DFT results

According to PBE+D3(BJ), an isolated sheet of ReWS4 (No. 6) (2 layers) has a density of states within about 0.2 eV of the Fermi level of 0.465 states/eV per atom. According to r²SCAN, the LiMgPdSn-type VFeCoAl (110) surface (8.0 Å film) (remark: doubtful) has a density of states within about 0.2 eV of the Fermi level of 0.701 states/eV per atom, a spin polarisation near the Fermi level of -12.50 % and a largest spin moment on one atom of 2.160 μB.